ωB97X-D3(BJ) run on gaseous GeCl2(NHMe2)⁺, doublet, cation of: dichloro(dimethylamine)germanium finished: Hirshfeld charge on Ge = 0.49 e, Hirshfeld net atomic charge on each chlorine = -0.03 e, Hirshfeld charge on the dimethylamine ligand = 0.56 e, Hirshfeld spin on Ge = 0.61, Hirshfeld spin population on each Cl atom = 0.14, Hirshfeld spin population on the dimethylamine ligand = 0.11
r2SCAN meta-GGA run on Mo [Im-3m], under a constant hydrostatic pressure of 4 GPa, in tension along [100], other stresses relaxed, stress and strain counted from the hydrostatic state finished: shortest Mo–Mo bond length at peak stress among bonds present in the unstrained crystal = 2.78 angstrom, longest Mo–Mo bond length at peak stress (bonds as defined in the unstrained crystal) = 3.53 angstrom
HSE06 hybrid DFT run on 4H-CSi, B incorporated on the Si sublattice adjacent to O in an interstitial position, 4H polytype, charge 0, spin 1/2, on the hexagonal site of Si, about C1 symmetry, nucleus: Si with 4 C at 1.86 to 1.91 Å, 1.86 Å from the atom with the most spin (remark: the isotropic part lacks core polarization) finished: ²⁹Si HFC A_xx (principal value of smallest magnitude) = 22.7 MHz, ²⁹Si hyperfine parameter A_2 (principal values ordered by magnitude) = 22.8 MHz, largest-magnitude principal value of the ²⁹Si hyperfine tensor = 24.8 MHz
r2SCAN meta-GGA run on Ga-Zn-O in the amorphous phase (Ga:Zn at. ratio 1:2), O atom (bonded to 1 Ga and 2 Zn; 3.54 Å from the defect) at an O vacancy (charge 0; the missing O was bonded to 2 Ga and 1 Zn; nearest metals Ga at 1.5 Å, Ga at 1.6 Å, Zn at 2.0 Å, Zn at 2.7 Å and Zn at 3.6 Å) (remark: not checked against measurements; a learned potential made the glass; with the core hole its sign may differ) finished: initial-state ΔBE(O 1s) vs. the O mean in the defect-free film = -0.22 eV, initial-state O 1s core-level binding energy shift relative to the same atom in the defect-free structure = 0.04 eV
HSE06 ΔSCF on r2SCAN geometries run on amorphous mixed oxide of indium, gallium and zinc in the atomic proportions 2:1:1, In atom (neighbours O at 2.05, 2.15, 2.20 and 2.20 Å; H at 1.80 Å; nearest metal In at 3.28 Å; 1.8 Å from the defect) at interstitial H (charge -1; as H on metal; nearest metals In at 1.8 Å, Ga at 2.4 Å, In at 2.6 Å, In at 3.2 Å and Zn at 3.4 Å) (remark: not checked against measurements; a learned potential made the glass; usually not the lowest form at this charge; includes a lasting rearrangement of the glass; without the cell's charged background, about 0.2 eV higher per unit of positive charge) finished: ΔE_B(In 3d) with respect to the pristine-film In average = -0.34 eV
DD-r2SCAN run on diamond cubic Si [Fd-3m], substitutional In impurity adjacent to C in an interstitial position, in its lowest form at each charge finished: relaxation volume ΔV_rel of the 0 charge state = 19.2 Å3, lowest (most negative or least positive) strain derivative of the formation energy among defect orientations, (001) biaxial tension, q = 0 = -227 meV/%, upper bound over defect orientations of the formation energy change per unit tensile biaxial strain in the (001) plane, defect charge 0 = 3 meV/%, dE_f/dε for uniaxial stress ∥ [110] (ε > 0 in tension, q = 0, min. over orientations) = -147 meV/%, rate of change of the formation energy with uniaxial-stress tensile strain along [110], q = 0, highest value over orientations = 66 meV/%
DD-PBE0 run on amorphous indium zinc oxide (5:1 In:Zn) with one O replaced by Cl, at an O site originally bonded to In at 2.10 Å, In at 2.11 Å, In at 2.15 Å, Fermi level at the conduction band minimum, against ½Cl2 and ½O2 (remark: a learned potential made the glass; not checked against measurements; one site in one model; may include the glass's own relaxation) finished: energy of formation for charge state +1 = 1.20 eV
ωB97M-V//ωB97X-D3(BJ) run on gas-phase dissociation ReO2Me⁺ → ReO2⁺ + CH3 (remark: not checked against measurements; a ground state's spin is unsure) finished: ΔE of dissociation at 0 K = 3.74 eV